When alpha-Mg$_2$C$_3$ is calculated with DFT-r2SCAN, the one-dimensional √⟨u²⟩ for C at 0 K is 5.7 pm, the one-dimensional √⟨u²⟩ for C at 300 K is 8.1 pm, the one-dimensional √⟨u²⟩ for Mg at 0 K is 5.4 pm and the one-dimensional √⟨u²⟩ for Mg at 300 K is 8.5 pm.